{"formula": "TiNi2Pt", "sg": "P4/mmm", "case": "under biaxial strain of -3% in the (001) plane", "xc": "N12", "volume per atom [A^3/atom]": 12.1}